Computed values

When Pd2Pt4Ge3 (Amm2, orthorhombic) is calculated with MS2 (remark: doubtful: it includes the strain energy of another functional's geometry), the energy of mixing from Pd2Ge and Pt2Ge in the P-62m structure is 3.922 meV/atom.